Calculated properties

At the vdW-DF-cx level, As$_{2}$BaMg$_{4}$Sn [R-3m] shows an energy of formation of -0.69 eV per atom.
At the r2SCAN level, Cu$_{9}$Na$_{6}$O$_{32}$P$_{8}$ [P-1] shows a specific energy as a cathode for Na of 509 Wh/kg.
At the r2SCAN level, BIr$_{4}$Mg$_{4}$P [C2] (no spin) shows a shear modulus of 44 GPa and a Young's modulus of 119 GPa.
At the r2SCAN+rVV10 level, plumboselite (O$_{5}$Pb$_{3}$Se) shows an energy above competing phases of -19 meV/atom.